Simulation summary

LDA on r2SCAN+rVV10 geometries gives the W/o-Hf0.5Zr0.5O2/W stack in short circuit ((001)-oriented Pca2_1 film, (110)-oriented metal) (8 cation planes thick, ordered alloy, bcc W strained to fit the film, single domain, polarization counted from cubic fluorite, with Sn in place of all the outermost cations at its top interface, polarized away from the top interface) (remark: the same calculation in HSE06 missed its lab check; an interface reacted) an electron barrier height for polarization directed away from the interface of 2.05 eV, an electron Schottky barrier height with polarization pointing toward the interface of 1.76 eV, a p-type Schottky barrier with polarisation pointing away from the interface of 1.95 eV and a depth of the valence-band maximum below the electrode Fermi level (P toward the interface) of 2.24 eV. TASK on r2SCAN+rVV10 geometries predicts that a short-circuited WSi2(110)/wurtzite Al0.86B0.14N(0001)/WSi2(110) capacitor (8 cation planes thick, ordered alloy with zigzag chains of the rarer cation, tetragonal WSi2 strained to fit the film, single domain) (remark: the same calculation in HSE06 missed its lab check; an interface reacted) has an electron barrier height for polarization directed away from the interface of 3.87 eV, an electron Schottky barrier height with polarization pointing toward the interface of 3.30 eV, a p-type Schottky barrier with polarisation pointing away from the interface of 2.22 eV and a depth of the valence-band maximum below the electrode Fermi level (P toward the interface) of 2.79 eV. HSE06 band edges on the r2SCAN+rVV10 line-up predicts that a P4mm PbZr0.5Ti0.5O3(001) ferroelectric capacitor with LaO-terminated LaNiO3(001) top and bottom electrodes in short circuit (17 cation monolayers, terminated by (Zr,Ti)O2 planes, ordered alloy, strained cubic perovskite LaNiO3 fitted to the film, sharp single-domain model) (remark: this method missed its lab check; the electrode is strained by up to 5.1%; sensitive to spin; carriers spilled into the film in r2SCAN+rVV10, so barriers and fields reflect a pinned band edge, not the interface) has an electron barrier height for polarization directed away from the interface of 2.02 eV, an electron Schottky barrier height with polarization pointing toward the interface of 0.09 eV, a p-type Schottky barrier with polarisation pointing away from the interface of 1.55 eV and a depth of the valence-band maximum below the electrode Fermi level (P toward the interface) of 3.48 eV. HSE06 band edges on the r2SCAN+rVV10 line-up predicts that a polar Pca2_1 Hf0.5Zr0.5O2(001) slab between the Ti faces of two TiN(111) electrodes shorted together (8 cation planes thick, ordered alloy, rock-salt TiN strained to fit the film, abrupt single-domain model, polarization counted from cubic fluorite, with Zr in place of all the outermost cations at its top interface, polarized away from the top interface) (remark: this method missed its lab check; the film became distorted at an interface) has an electron barrier height for polarization directed away from the interface of 1.40 eV, an electron Schottky barrier height with polarization pointing toward the interface of 0.81 eV, a p-type Schottky barrier with polarisation pointing away from the interface of 4.34 eV and a depth of the valence-band maximum below the electrode Fermi level (P toward the interface) of 4.93 eV. spin-polarized r2SCAN+rVV10 on geometries relaxed without spin predicts that a shorted capacitor of tetragonal (P4mm) PbTiO3 (001) between Cr(001) electrodes (16 cation planes thick, ending in TiO2 below and PbO above, bcc Cr strained to fit the film, abrupt single-domain model, polarized toward the top interface) (remark: the same calculation in HSE06 missed its lab check; carriers spilled into the film in r2SCAN+rVV10, so barriers and fields reflect a pinned band edge, not the interface) has an electron barrier height for polarization directed away from the interface of 0.39 eV, an electron Schottky barrier height with polarization pointing toward the interface of -0.16 eV, a p-type Schottky barrier with polarisation pointing away from the interface of 1.64 eV and a depth of the valence-band maximum below the electrode Fermi level (P toward the interface) of 2.19 eV. PBEsol with a finer k-mesh on r2SCAN+rVV10 geometries gives (0001)-oriented wurtzite-type Zn0.67Mg0.33O between Zr-terminated ZrB2(0001) electrodes at zero bias (8 cation monolayers (ML), ordered zigzag-chain arrangement of the rarer cation, AlB2-type ZrB2 lattice-matched to the film by strain, one domain) (remark: the same calculation in HSE06 missed its lab check; an interface reacted; sensitive to the k-mesh; carriers spilled into the film in r2SCAN+rVV10, so barriers and fields reflect a pinned band edge, not the interface) an electron barrier height for polarization directed away from the interface of -0.71 eV, an electron Schottky barrier height with polarization pointing toward the interface of -0.25 eV, a p-type Schottky barrier with polarisation pointing away from the interface of 2.30 eV and a depth of the valence-band maximum below the electrode Fermi level (P toward the interface) of 1.85 eV. spin-polarized r2SCAN+rVV10 on geometries relaxed without spin predicts that a shorted VN/BaTiO3/VN ferroelectric capacitor (tetragonal P4mm film, all layers (001)-oriented) (16 cation planes thick, ending in TiO2 below and BaO above, rock-salt VN strained to fit the film, abrupt single-domain model, polarized away from the top interface) (remark: the same calculation in HSE06 missed its lab check; carriers spilled into the film in r2SCAN+rVV10, so barriers and fields reflect a pinned band edge, not the interface) has an electron barrier height for polarization directed away from the interface of -0.39 eV, an electron Schottky barrier height with polarization pointing toward the interface of -0.08 eV, a p-type Schottky barrier with polarisation pointing away from the interface of 2.63 eV and a depth of the valence-band maximum below the electrode Fermi level (P toward the interface) of 2.32 eV. RPBE on r2SCAN+rVV10 geometries predicts that a short-circuited Ir(111)/Hf0.5Zr0.5O2(111)/Ir(111) capacitor with the film in the ferroelectric Pca2_1 phase (6 cation planes thick, ordered alloy, fcc Ir strained to fit the film, abrupt single-domain model, polarization counted from cubic fluorite, with 1/2 O removed and 1/2 F added for each outermost cation at its top interface, polarized toward the top interface) (remark: the same calculation in HSE06 missed its lab check) has an electron barrier height for polarization directed away from the interface of 1.85 eV, an electron Schottky barrier height with polarization pointing toward the interface of 1.84 eV, a p-type Schottky barrier with polarisation pointing away from the interface of 2.25 eV and a depth of the valence-band maximum below the electrode Fermi level (P toward the interface) of 2.27 eV. HSE06 band edges on the r2SCAN+rVV10 line-up predicts that a shorted capacitor of tetragonal (P4mm) BaTiO3 (001) on SrO-ended SrRuO3(001) and under Au(001) (17 cation planes thick, ending in TiO2, cubic perovskite SrRuO3 and fcc Au strained to fit the film, abrupt single-domain model, polarized away from the top interface, reached by spontaneous reversal from the opposite polarity) (remark: this method missed its lab check; sensitive to the k-mesh; a band edge is near the Fermi level in r2SCAN+rVV10, so carriers may spill into the film) has an electron barrier height for polarization directed away from the interface of 0.56 eV, an electron Schottky barrier height with polarization pointing toward the interface of 0.55 eV, a p-type Schottky barrier with polarisation pointing away from the interface of 2.77 eV and a depth of the valence-band maximum below the electrode Fermi level (P toward the interface) of 2.78 eV. r2SCAN+rVV10 gives the Re/o-Hf0.5Zr0.5O2/Re stack in short circuit ((001)-oriented Pca2_1 film, (0001)-oriented metal) (d = 8 cation planes, ordered cation sublattice, hcp Re strained to be commensurate with the film, one domain, abrupt junctions, P referred to the cubic fluorite parent phase) (remark: the same calculation in HSE06 missed its lab check; the electrode is strained by up to 5.5%) an electron barrier height for polarization directed away from the interface of 1.55 eV, an electron Schottky barrier height with polarization pointing toward the interface of 2.47 eV, a p-type Schottky barrier with polarisation pointing away from the interface of 3.09 eV and a depth of the valence-band maximum below the electrode Fermi level (P toward the interface) of 2.17 eV. RPBE on r2SCAN+rVV10 geometries gives the W/o-ZrO2/W stack in short circuit ((001)-oriented Pca2_1 film, (110)-oriented metal) (8-cation-plane slab, bcc W in-plane strained to the film, sharp interfaces, single domain, polarization measured from the cubic fluorite phase, top interface carrying 1/2 fewer O and 1/2 extra N per outermost cation, P toward the top interface) (remark: the same calculation in HSE06 missed its lab check) an electron barrier height for polarization directed away from the interface of 1.34 eV, an electron Schottky barrier height with polarization pointing toward the interface of 1.18 eV, a p-type Schottky barrier with polarisation pointing away from the interface of 2.62 eV and a depth of the valence-band maximum below the electrode Fermi level (P toward the interface) of 2.78 eV. PBEsol with a finer k-mesh on r2SCAN+rVV10 geometries gives (0001)-oriented wurtzite Al0.67Sc0.33N between shorted (110)-oriented molybdenum electrodes (8 cation planes thick, ordered alloy with zigzag chains of the rarer cation, bcc Mo strained to fit the film, abrupt single-domain model, with W in place of the metal of the electrode's first plane at its top interface, polarized toward the top interface) (remark: the same calculation in HSE06 missed its lab check) an electron barrier height for polarization directed away from the interface of 0.85 eV, an electron Schottky barrier height with polarization pointing toward the interface of 1.23 eV, a p-type Schottky barrier with polarisation pointing away from the interface of 2.02 eV and a depth of the valence-band maximum below the electrode Fermi level (P toward the interface) of 1.64 eV. PBEsol on r2SCAN+rVV10 geometries predicts that a shorted capacitor of tetragonal (P4mm) PbZr0.5Ti0.5O3 (001) between Ni-ended NiAl(001) electrodes (17 cation planes thick, ending in (Zr,Ti)O2, ordered alloy, CsCl-type NiAl strained to fit the film, abrupt single-domain model) (remark: the same calculation in HSE06 missed its lab check; carriers spilled into the film in r2SCAN+rVV10, so barriers and fields reflect a pinned band edge, not the interface) has an electron barrier height for polarization directed away from the interface of 1.07 eV, an electron Schottky barrier height with polarization pointing toward the interface of -0.17 eV, a p-type Schottky barrier with polarisation pointing away from the interface of 1.35 eV and a depth of the valence-band maximum below the electrode Fermi level (P toward the interface) of 2.58 eV. HSE06 band edges on the r2SCAN+rVV10 line-up gives the Ru/o-Hf0.5Zr0.5O2/Ru stack in short circuit ((111)-oriented Pca2_1 film, (0001)-oriented metal) (6 cation planes thick, ordered alloy, hcp Ru strained to fit the film, abrupt single-domain model, polarization counted from cubic fluorite, with Zn in place of all the outermost cations and 1 O removed for each outermost cation at its top interface, polarized toward the top interface) (remark: this method missed its lab check) an electron barrier height for polarization directed away from the interface of 2.27 eV, an electron Schottky barrier height with polarization pointing toward the interface of 3.03 eV, a p-type Schottky barrier with polarisation pointing away from the interface of 3.46 eV and a depth of the valence-band maximum below the electrode Fermi level (P toward the interface) of 2.71 eV. TASK on r2SCAN+rVV10 geometries predicts that a shorted capacitor of wurtzite Al0.67Sc0.33N (0001) on Mo(110) and under Ru(0001) (8 cation planes thick, ordered alloy with zigzag chains of the rarer cation, bcc Mo and hcp Ru strained to fit the film, abrupt single-domain model, polarized toward the top interface) (remark: the same calculation in HSE06 missed its lab check) has an electron barrier height for polarization directed away from the interface of 1.41 eV, an electron Schottky barrier height with polarization pointing toward the interface of 2.00 eV, a p-type Schottky barrier with polarisation pointing away from the interface of 2.59 eV and a depth of the valence-band maximum below the electrode Fermi level (P toward the interface) of 2.00 eV. TASK on r2SCAN+rVV10 geometries gives a short-circuited metal-ferroelectric-metal capacitor with (001)-oriented Pca21 Hf0.5Zr0.5O2 and RuAl(110) electrodes (8 cation planes thick, ordered alloy, CsCl-type RuAl strained to fit the film, abrupt single-domain model, polarization counted from cubic fluorite, with 1/2 O added and 1/2 H added for each outermost cation at its top interface, polarized toward the top interface) (remark: the same calculation in HSE06 missed its lab check) an electron barrier height for polarization directed away from the interface of 1.96 eV, an electron Schottky barrier height with polarization pointing toward the interface of 2.16 eV, a p-type Schottky barrier with polarisation pointing away from the interface of 3.37 eV and a depth of the valence-band maximum below the electrode Fermi level (P toward the interface) of 3.18 eV. PBEsol with a finer k-mesh on r2SCAN+rVV10 geometries predicts that a shorted capacitor of monoclinic (P21/c) ZrO2 (001) between RuAl(110) electrodes (8 cation planes thick, clamped to the polar phase's lattice, twofold axis a along the polar phase's long axis, CsCl-type RuAl strained to fit the film, abrupt single-domain model) (remark: the same calculation in HSE06 missed its lab check) has an n-type Schottky barrier height Φ_Bn (mean of the two interfaces) of 0.90 eV and a (Φ_p,top + Φ_p,bottom)/2 of 2.73 eV. PBEsol with a finer k-mesh on r2SCAN+rVV10 geometries gives a shorted capacitor of polar (Pca21) Hf0.5Zr0.5O2 (001) on Ti-ended TiN(111) and under RuAl(110) (8 cation planes thick, ordered alloy, rock-salt TiN and CsCl-type RuAl strained to fit the film, abrupt single-domain model, polarization counted from cubic fluorite, polarized away from the top interface) (remark: the same calculation in HSE06 missed its lab check; the film became distorted at an interface) an electron barrier height for polarization directed away from the interface of 1.30 eV, an electron Schottky barrier height with polarization pointing toward the interface of 0.28 eV, a p-type Schottky barrier with polarisation pointing away from the interface of 2.69 eV and a depth of the valence-band maximum below the electrode Fermi level (P toward the interface) of 3.71 eV. r2SCAN+rVV10 gives the Mo/o-Hf0.5Zr0.5O2/Mo stack in short circuit ((001)-oriented Pca2_1 film, (110)-oriented metal) (8 cation planes thick, ordered alloy, bcc Mo strained to fit the film, abrupt single-domain model, polarization counted from cubic fluorite, with Mo in place of all the outermost cations and 1 O added for each outermost cation at its top interface, polarized away from the top interface) (remark: the same calculation in HSE06 missed its lab check; sensitive to spin; the film became distorted at an interface) an electron barrier height for polarization directed away from the interface of 2.73 eV, an electron Schottky barrier height with polarization pointing toward the interface of 1.42 eV, a p-type Schottky barrier with polarisation pointing away from the interface of 1.89 eV and a depth of the valence-band maximum below the electrode Fermi level (P toward the interface) of 3.20 eV. r2SCAN+rVV10 gives the Au/o-ZrO2/Au stack in short circuit ((001)-oriented Pca2_1 film, (111)-oriented metal) (sharp-interface monodomain model, 8 cation planes, fcc Au strained to the film's in-plane cell, cubic fluorite reference for P) (remark: the same calculation in HSE06 missed its lab check; an electrode reconstructed) an electron barrier height for polarization directed away from the interface of 2.65 eV, an electron Schottky barrier height with polarization pointing toward the interface of 2.85 eV, a p-type Schottky barrier with polarisation pointing away from the interface of 1.82 eV and a depth of the valence-band maximum below the electrode Fermi level (P toward the interface) of 1.63 eV. PBEsol with a finer k-mesh on r2SCAN+rVV10 geometries gives a shorted capacitor of polar (Pca21) Hf0.5Zr0.5O2 (001) between O-ended RuO2(100) electrodes (8 cation planes thick, ordered alloy, rutile RuO2 strained to fit the film, abrupt single-domain model, polarization counted from cubic fluorite, with 1/2 O added for each outermost cation at its top interface, polarized toward the top interface) (remark: the same calculation in HSE06 missed its lab check) an electron barrier height for polarization directed away from the interface of 3.13 eV, an electron Schottky barrier height with polarization pointing toward the interface of 3.58 eV, a p-type Schottky barrier with polarisation pointing away from the interface of 0.95 eV and a depth of the valence-band maximum below the electrode Fermi level (P toward the interface) of 0.50 eV. PBEsol on r2SCAN+rVV10 geometries gives a polar Pca2_1 ZrO2(001) slab between the Ti faces of two TiN(111) electrodes shorted together (8 cation planes thick, rock-salt TiN strained to fit the film, abrupt single-domain model, polarization counted from cubic fluorite, with 1/2 N added for each outermost cation at its top interface, polarized away from the top interface) (remark: the same calculation in HSE06 missed its lab check; a band edge is near the Fermi level in r2SCAN+rVV10, so carriers may spill into the film; electrons in the film probably pin an interface's barrier) an electron barrier height for polarization directed away from the interface of 0.80 eV, an electron Schottky barrier height with polarization pointing toward the interface of 0.25 eV, a p-type Schottky barrier with polarisation pointing away from the interface of 3.06 eV and a depth of the valence-band maximum below the electrode Fermi level (P toward the interface) of 3.61 eV. r2SCAN+rVV10 gives a shorted capacitor of polar (Pca21) ZrO2 (001) between Ta(110) electrodes (8 cation planes thick, bcc Ta strained to fit the film, abrupt single-domain model, polarization counted from cubic fluorite) (remark: the same calculation in HSE06 missed its lab check) an electron barrier height for polarization directed away from the interface of 0.95 eV and an electron Schottky barrier height with polarization pointing toward the interface of 1.43 eV. LDA on r2SCAN+rVV10 geometries gives a shorted capacitor of wurtzite Al0.86B0.14N (0001) between Mo(111) electrodes (8 cation planes thick, ordered alloy with zigzag chains of the rarer cation, bcc Mo strained to fit the film, abrupt single-domain model) (remark: the same calculation in HSE06 missed its lab check) an electron barrier height for polarization directed away from the interface of 2.80 eV, an electron Schottky barrier height with polarization pointing toward the interface of 2.08 eV, a p-type Schottky barrier with polarisation pointing away from the interface of 1.67 eV and a depth of the valence-band maximum below the electrode Fermi level (P toward the interface) of 2.39 eV. HSE06 band edges on the r2SCAN+rVV10 line-up gives a short-circuited Rh(111)/Hf0.5Zr0.5O2(111)/Rh(111) capacitor with the film in the ferroelectric Pca2_1 phase (6 cation planes thick, ordered alloy, fcc Rh strained to fit the film, abrupt single-domain model, polarization counted from cubic fluorite, with 1/2 N added for each outermost cation at its top interface, polarized toward the top interface) (remark: this method missed its lab check) an electron barrier height for polarization directed away from the interface of 2.54 eV, an electron Schottky barrier height with polarization pointing toward the interface of 2.77 eV, a p-type Schottky barrier with polarisation pointing away from the interface of 3.22 eV and a depth of the valence-band maximum below the electrode Fermi level (P toward the interface) of 2.99 eV. r2SCAN+rVV10 predicts that the Pd/o-HfO2/Pd stack in short circuit ((001)-oriented Pca2_1 film, (111)-oriented metal) (sharp-interface monodomain model, 8 cation planes, fcc Pd strained to the film's in-plane cell, cubic fluorite reference for P) (remark: the same calculation in HSE06 missed its lab check; the electrode is strained by up to 5.3%; an electrode reconstructed) has an electron barrier height for polarization directed away from the interface of 2.68 eV, an electron Schottky barrier height with polarization pointing toward the interface of 3.42 eV, a p-type Schottky barrier with polarisation pointing away from the interface of 2.33 eV and a depth of the valence-band maximum below the electrode Fermi level (P toward the interface) of 1.58 eV. PBEsol on r2SCAN+rVV10 geometries predicts that a polar Pca2_1 HfO2(001) slab between the Ti faces of two TiN(111) electrodes shorted together (8 cation planes thick, rock-salt TiN strained to fit the film, abrupt single-domain model, polarization counted from cubic fluorite, with 1 O removed for each outermost cation at its top interface, polarized away from the top interface) (remark: the same calculation in HSE06 missed its lab check) has an electron barrier height for polarization directed away from the interface of 1.12 eV, an electron Schottky barrier height with polarization pointing toward the interface of 1.13 eV, a p-type Schottky barrier with polarisation pointing away from the interface of 3.26 eV and a depth of the valence-band maximum below the electrode Fermi level (P toward the interface) of 3.25 eV. TASK on r2SCAN+rVV10 geometries gives (001)-oriented tetragonal P4mm PbTiO3 sandwiched between SrO-terminated SrRuO3(001) (bottom) and Ir(001) (top), with the electrodes shorted (17 cation planes ending in TiO2, cubic perovskite SrRuO3 and fcc Ir electrodes coherently matched to the film, abrupt single-domain model, P pointing from the top interface toward the bottom after self-switching from the opposite polarity) (remark: the same calculation in HSE06 missed its lab check; carriers spilled into the film in r2SCAN+rVV10, so barriers and fields reflect a pinned band edge, not the interface) an electron barrier height for polarization directed away from the interface of 0.68 eV, an electron Schottky barrier height with polarization pointing toward the interface of -0.32 eV, a p-type Schottky barrier with polarisation pointing away from the interface of 1.82 eV and a depth of the valence-band maximum below the electrode Fermi level (P toward the interface) of 2.83 eV. TASK on r2SCAN+rVV10 geometries gives a shorted capacitor of wurtzite Al0.67Sc0.33N (0001) on Pt(111) and under W(110) (8 cation planes thick, ordered alloy with zigzag chains of the rarer cation, fcc Pt and bcc W strained to fit the film, abrupt single-domain model, polarized away from the top interface) (remark: the same calculation in HSE06 missed its lab check; an electrode reconstructed) an electron barrier height for polarization directed away from the interface of 1.36 eV, an electron Schottky barrier height with polarization pointing toward the interface of 2.71 eV, a p-type Schottky barrier with polarisation pointing away from the interface of 2.69 eV and a depth of the valence-band maximum below the electrode Fermi level (P toward the interface) of 1.33 eV. PBEsol with a finer k-mesh on r2SCAN+rVV10 geometries predicts that a polar Pca2_1 Hf0.5Zr0.5O2(001) slab between the O faces of two IrO2(100) electrodes shorted together (8 cation planes thick, ordered alloy, rutile IrO2 strained to fit the film, abrupt single-domain model, polarization counted from cubic fluorite, with 1/2 O removed and 1/2 F added for each outermost cation at its top interface, polarized away from the top interface) (remark: the same calculation in HSE06 missed its lab check) has an electron barrier height for polarization directed away from the interface of 2.35 eV, an electron Schottky barrier height with polarization pointing toward the interface of 1.23 eV, a p-type Schottky barrier with polarisation pointing away from the interface of 1.67 eV and a depth of the valence-band maximum below the electrode Fermi level (P toward the interface) of 2.78 eV. spin-polarized r2SCAN+rVV10 on geometries relaxed without spin predicts that a shorted capacitor of wurtzite Al0.67Sc0.33N (0001) between Pt(111) electrodes (8 cation planes thick, ordered alloy with zigzag chains of the rarer cation, fcc Pt strained to fit the film, abrupt single-domain model, with Ru in place of the metal of the electrode's first plane at its top interface, polarized away from the top interface) (remark: the same calculation in HSE06 missed its lab check; an electrode reconstructed) has an electron barrier height for polarization directed away from the interface of 1.60 eV, an electron Schottky barrier height with polarization pointing toward the interface of 2.24 eV, a p-type Schottky barrier with polarisation pointing away from the interface of 1.76 eV and a depth of the valence-band maximum below the electrode Fermi level (P toward the interface) of 1.12 eV. PBEsol in Quantum ESPRESSO on r2SCAN+rVV10 geometries predicts that a zero-bias (short-circuit) FE-ZrO2(001) (Pca2_1) capacitor with two LaO-terminated LaNiO3(001) contacts (8 metal-cation planes, cubic perovskite LaNiO3 coherently strained to the film, abrupt and single-domain, polarization relative to the cubic fluorite phase) (remark: the same calculation in HSE06 missed its lab check; the electrode is strained by up to 5.7%; an electrode reconstructed) has an electron barrier height for polarization directed away from the interface of 2.48 eV, an electron Schottky barrier height with polarization pointing toward the interface of 2.14 eV, a p-type Schottky barrier with polarisation pointing away from the interface of 1.34 eV and a depth of the valence-band maximum below the electrode Fermi level (P toward the interface) of 1.67 eV.